{"formula": "otherwise H-covered 4H-SiC(0001) with bilayer steps", "case": "reaction H2O(g) → OH* + H* (dissociative adsorption; OH goes to the Si atom and H to the C atom) at an atom of a step's edge and a top atom bonded to it (bare C and bare Si), 2.62 nm² cell", "xc": "r2SCAN+rVV10", "transition-state interatomic distance of the O–Si bond made in the reaction [Å]": 1.83, "transition-state interatomic distance of the H–C bond made in the reaction [Å]": 1.70, "TS bond length of the O–H bond that is cleaved [Å]": 1.13, "lower bound on the imaginary vibrational wavenumber of the transition state [cm^-1]": 894}
{"formula": "β-Si3N4(0001) with 6.0 OH/nm² and 6.0 NH/nm²", "case": "reaction MoO2Br2 → MoO2Br2(HO)* (in which the surface's Si-O bond parts, with what it took from the surface in brackets), 1.50 nm² surface unit cell", "xc": "r2SCAN+rVV10", "remark": "the slab has a lower form", "dTS(O–Si) of the bond formed in the reaction [Å]": 1.74, "dTS(Si–O) of the bond cleaved in the reaction [Å]": 2.27, "lower bound on the magnitude of the imaginary vibrational frequency at the transition state [cm^-1]": 177}